First-principles data

We ran r2SCAN+rVV10 on Bi$_{4}$AlB$_{11}$S$_{24}$ (#1) and found that its cell volume per atom is 21.9 Å³ per atom.

When CuBO$_{2}$ (#9) is calculated with HSE, the calculated E$_{g}$ is 3.22 eV.

We ran r²SCAN on Mg$_{6}$SbPN$_{2}$ (#139) and found that its low-frequency dielectric constant is 32.0.

We ran r²SCAN on Na3Sm2(BO3)3 (Ima2) and found that its hydrostatic piezoelectric charge coefficient is 2.5 pC/N, its lowest principal piezoelectric d coefficient (E ∥ polar axis) is -1.8 pC/N, its maximum shear-mode piezoelectric charge coefficient is 35.8 pC/N and its k²_max (thickness-shear mode) is 19.1 %.